Calculated properties

O12Rb2Si4U [#2], T = 300 K
functional: r2SCAN meta-GGA
frequency ω at which the normalized cumulative κ_L reaches 50%: 157 cm-1
frequency ω at which the normalized cumulative κ_L reaches 90%: 619 cm-1

AsSe3Si [#148]
functional: HSE06 with spin–orbit coupling
intrinsic Seebeck coefficient at 900 K: 38 μV K⁻¹

CrLaN4Y [#11]
functional: r2SCAN with spin–orbit coupling
σ/τ (undoped, 900 K): 0.00038 ×10¹⁸ per Ω m s

As2CaNi2Zr [#194]
functional: r2SCAN meta-GGA
ħω_ph at 50% of cumulative ρ(77 K): 11 meV